Computed values

According to DFT (PBE), NiB2S2 (space group #164) has a ρ_calc of 3.97 g/cm³, an energy relative to competing phases of 448 meV/atom, a cohesive energy of the solid of 4.61 eV per atom and a total DOS at the Fermi energy of 0.39 per eV per atom. At the DFT (PBE) level, LiTa3B6 (space group #38) shows a ρ_calc of 10.34 g/cm³, a cohesive energy of the solid of 6.92 eV per atom and a total DOS at the Fermi energy of 0.52 per eV per atom.